Simulation summary

| crystal | symmetry | theory | computed band gap [eV] |
|---|---|---|---|
| cadmium indium fluoride (CdIn₂F₈) | C2/m, monoclinic | HSE06 | 5.59 |
| rubidium beryllium fluoride (Rb₃BeF₅) | I4/mcm, tetragonal | HSE06 | 8.20 |
| Ba₆SbAs₂P | P2₁/c, monoclinic | HSE06 | 1.36 |
| potassium platinum phosphide (K₃PtP₂) | C2/c, monoclinic | HSE06 | 0.00 |